DFT results

Crystal & Symmetry & Theory & Result \\
\hline
In5Se & C2/m & r2SCAN+rVV10 & mass density 6.73 g/cm³; atomization energy per atom 2.82 eV atom⁻¹; DOS at the Fermi level 0.37 per eV per atom \\
K3NaGe4O6 & R3 & DFT (r2SCAN) & mass density 3.55 g/cm³; energy relative to the most stable decomposition products 86 meV atom⁻¹; atomization energy per atom 4.16 eV atom⁻¹ \\